Task: estimate the r2SCAN+rVV10 shifted to the HSE06 gap result for C3H8Cl5N2NaO2Os (space group No. 2).
Answer: refractive index extrapolated to infinite wavelength 1.87, optical permittivity ε_opt 3.48, refractive index n (λ = 589 nm) 1.97, Δn (long-wavelength limit) 0.088, optical birefringence at 589 nm 0.113 and direct absorption edge (α = 1 μm⁻¹) 2.38 eV

Q: What does r2SCAN+U shifted to the HSE06 gap give for Cs3UF8 (space group P63mc)?
A: The refractive index extrapolated to infinite wavelength is 1.54, the optical permittivity ε_opt is 2.37, the refractive index n (λ = 589 nm) is 1.55, the Δn (long-wavelength limit) is 0.000, the optical birefringence at 589 nm is 0.000 and the Vd is 56.

Task: estimate the r2SCAN+U+rVV10 shifted to the HSE06 gap result for Tl2WCl6 (thallium tungsten chloride) (space group No. 139).
Answer: refractive index extrapolated to infinite wavelength 2.18, optical permittivity ε_opt 4.77, refractive index n (λ = 589 nm) 2.34, Δn (long-wavelength limit) 0.096, optical birefringence at 589 nm 0.181 and direct absorption edge (α = 1 μm⁻¹) 2.58 eV

Task: estimate the r2SCAN shifted to the HSE06 gap result for Li2NaSiF8 (space group No. 10).
Answer: refractive index extrapolated to infinite wavelength 1.40, optical permittivity ε_opt 1.96, refractive index n (λ = 589 nm) 1.41, Δn (long-wavelength limit) 0.165, optical birefringence at 589 nm 0.191 and Vd 36

Task: estimate the r2SCAN+U shifted to the HSE06 gap result for PbZnMnF6 (lead zinc manganese fluoride) (space group No. 163).
Answer: refractive index extrapolated to infinite wavelength 1.60, optical permittivity ε_opt 2.57, refractive index n (λ = 589 nm) 1.62, Δn (long-wavelength limit) 0.001, optical birefringence at 589 nm 0.000 and Vd 43

Task: estimate the r2SCAN shifted to the HSE06 gap result for NaLiNb2O4 (space group P-3m1).
Answer: refractive index extrapolated to infinite wavelength 2.74, optical permittivity ε_opt 7.50, refractive index n (λ = 589 nm) 3.09, Δn (long-wavelength limit) 0.945, optical birefringence at 589 nm 1.362 and direct absorption edge (α = 1 μm⁻¹) 2.41 eV

Task: estimate the r2SCAN+U shifted to the HSE06 gap result for La2MnRhO6 (space group C2/m).
Answer: refractive index extrapolated to infinite wavelength 2.53, optical permittivity ε_opt 6.40, refractive index n (λ = 589 nm) 3.11, Δn (long-wavelength limit) 0.246, optical birefringence at 589 nm 0.929 and direct absorption edge (α = 1 μm⁻¹) 2.04 eV

Q: What does r2SCAN+U+rVV10 shifted to the HSE06 gap give for Mo3CsI3Cl4 (space group No. 163)?
A: The refractive index extrapolated to infinite wavelength is 2.24, the optical permittivity ε_opt is 5.00, the refractive index n (λ = 589 nm) is 2.38, the Δn (long-wavelength limit) is 0.026, the optical birefringence at 589 nm is 0.032 and the Vd is 11.

Task: estimate the r2SCAN+rVV10 shifted to the HSE06 gap result for Rb2Cu2NpTe4 (rubidium copper neptunium telluride) (space group No. 12).
Answer: refractive index extrapolated to infinite wavelength 2.93, optical permittivity ε_opt 8.61, refractive index n (λ = 589 nm) 2.39, Δn (long-wavelength limit) 0.690, optical birefringence at 589 nm 1.002 and direct absorption edge (α = 1 μm⁻¹) 0.81 eV

Task: estimate the r2SCAN+U shifted to the HSE06 gap result for Ca6Co3ScO12 (calcium cobalt scandium oxide) (space group No. 5).
Answer: refractive index extrapolated to infinite wavelength 2.09, optical permittivity ε_opt 4.36, refractive index n (λ = 589 nm) 2.17, Δn (long-wavelength limit) 0.176, optical birefringence at 589 nm 0.235 and Vd 13

Task: estimate the r2SCAN+U+rVV10 shifted to the HSE06 gap result for SrVI4 (strontium vanadium iodide) (space group No. 12).
Answer: refractive index extrapolated to infinite wavelength 1.99, optical permittivity ε_opt 3.95, refractive index n (λ = 589 nm) 2.05, Δn (long-wavelength limit) 0.038, optical birefringence at 589 nm 0.046 and Vd 24

Task: estimate the r2SCAN+rVV10 shifted to the HSE06 gap result for Na2Ag2NpTe4 (sodium silver neptunium telluride) (space group No. 12).
Answer: refractive index extrapolated to infinite wavelength 3.06, optical permittivity ε_opt 9.36, refractive index n (λ = 589 nm) 2.81, Δn (long-wavelength limit) 0.271, optical birefringence at 589 nm 0.289 and direct absorption edge (α = 1 μm⁻¹) 1.00 eV